We ran r2SCAN on In2PBi (space group P3m1) and found that its lowest optical phonon at the zone centre (negative if imaginary) is 18.89 cm⁻¹.

We ran PBEsol on Rb2SiCl6 (space group Fm-3m) and found that its lowest optical phonon at the zone centre (negative if imaginary) is 52.58 cm⁻¹, its mean electronic relative permittivity is 2.872, its long-wavelength refractive index (mean over directions) is 1.695 and its birefringence (extraordinary less ordinary index) is 0.000.

We ran PBEsol on Cs2NbO3F (space group I4mm) and found that its lowest optical phonon at the zone centre (negative if imaginary) is -138.5 cm⁻¹, its mean electronic relative permittivity is 4.103, its long-wavelength refractive index (mean over directions) is 2.026 and its birefringence (extraordinary less ordinary index) is -0.310.

We ran PBEsol on SrHfV2O8 (space group C2/m) (+1.5% axial strain in the [001] direction) and found that its lowest optical phonon at the zone centre (negative if imaginary) is 33.68 cm⁻¹, its mean electronic relative permittivity is 3.860 and its long-wavelength refractive index (mean over directions) is 1.965.

When LiC2HO2 (space group P-1) (+3% [100] uniaxial strain, lateral dimensions fixed) is calculated with r2SCAN, the lowest optical phonon at the zone centre (negative if imaginary) is 108.4 cm⁻¹, the mean electronic relative permittivity is 2.607 and the long-wavelength refractive index (mean over directions) is 1.615.

When Pt5Ag3 (space group Cmmm) is calculated with r2SCAN, the lowest optical phonon at the zone centre (negative if imaginary) is 74.75 cm⁻¹.

When Y2RuMg (space group P4/mmm) is calculated with MACE-MPA-0 (machine-learned potential), the lowest optical phonon at the zone centre (negative if imaginary) is 78.34 cm⁻¹.

We ran LDA on TiCuAl4 (space group I4/mmm) and found that its lowest optical phonon at the zone centre (negative if imaginary) is 23.50 cm⁻¹.

When CoI3 (space group R-3) (P = 6 GPa) is calculated with LDA, the lowest optical phonon at the zone centre (negative if imaginary) is 77.08 cm⁻¹.

We ran PBEsol on ScIrSi3 (space group I4mm) (lattice fixed to that of YIrSi3) and found that its lowest optical phonon at the zone centre (negative if imaginary) is 68.69 cm⁻¹.

We ran PET-OMAD-S (machine-learned potential) on TiNb2V2N5 (space group P3m1) and found that its lowest optical phonon at the zone centre (negative if imaginary) is 109.1 cm⁻¹.

We ran vdW-DF on Mg2PH (space group R-3m) and found that its lowest optical phonon at the zone centre (negative if imaginary) is 226.8 cm⁻¹.

When SnHfO3 (space group R3m) is calculated with LDA, the lowest optical phonon at the zone centre (negative if imaginary) is 122.2 cm⁻¹.

When NaLi2AgI4 (space group I-42m) (-4.5% uniaxial strain along [110], other dimensions held) is calculated with r2SCAN, the lowest optical phonon at the zone centre (negative if imaginary) is 29.62 cm⁻¹, the mean electronic relative permittivity is 3.279 and the long-wavelength refractive index (mean over directions) is 1.811.

When LaMo2Ga2C (space group P4/mmm) is calculated with HSE12s, the lowest optical phonon at the zone centre (negative if imaginary) is 131.3 cm⁻¹.

We ran PET-OMAD-S (machine-learned potential) on BaSnZnSb2 (space group Cmc21) (at 1 GPa) and found that its lowest optical phonon at the zone centre (negative if imaginary) is 41.91 cm⁻¹.

We ran PBEsol on SnSSe (space group I41md) and found that its lowest optical phonon at the zone centre (negative if imaginary) is 48.92 cm⁻¹, its mean lattice thermal conductivity at 300 K is 4.095 W/(m K), its lattice thermal conductivity across the c axis at 300 K is 4.140 W/(m K), its lattice thermal conductivity along the c axis at 300 K is 4.006 W/(m K) and its mean lattice thermal conductivity at 300 K with a single isotope of each element is 4.145 W/(m K).

When ordered Na0.5K1.5S (space group P-4m2) is calculated with GAM, the lowest optical phonon at the zone centre (negative if imaginary) is 52.67 cm⁻¹.

When gamma-H4NBr (space group P4/nmm) is calculated with PBEsol+D3, the lowest optical phonon at the zone centre (negative if imaginary) is 79.07 cm⁻¹.

When ordered Hg0.5Zn0.5Se (space group P-4m2) (P = 1.5 GPa) is calculated with PBEsol, the lowest optical phonon at the zone centre (negative if imaginary) is 32.75 cm⁻¹, the mean lattice thermal conductivity at 300 K is 2.158 W/(m K), the lattice thermal conductivity across the c axis at 300 K is 2.422 W/(m K), the lattice thermal conductivity along the c axis at 300 K is 1.630 W/(m K) and the mean lattice thermal conductivity at 300 K with a single isotope of each element is 2.177 W/(m K).

When lead selenide (space group P4/nmm) is calculated with r²SCAN+rVV10, the lowest optical phonon at the zone centre (negative if imaginary) is 49.73 cm⁻¹.

We ran PET-MAD-S 1.6 (machine-learned potential) on InGaBP3 (space group Cm) and found that its lowest optical phonon at the zone centre (negative if imaginary) is 90.64 cm⁻¹, its mean lattice thermal conductivity at 300 K is 26.38 W/(m K) and its mean lattice thermal conductivity at 300 K with a single isotope of each element is 26.90 W/(m K).

When ordered Cs1.5K0.5S (space group P-4m2) is calculated with PET-OMAD-S (machine-learned potential), the lowest optical phonon at the zone centre (negative if imaginary) is 31.01 cm⁻¹.

When ordered Ca0.5Sr2.5As2 (space group P-3m1) is calculated with PBEsol, the lowest optical phonon at the zone centre (negative if imaginary) is 50.96 cm⁻¹.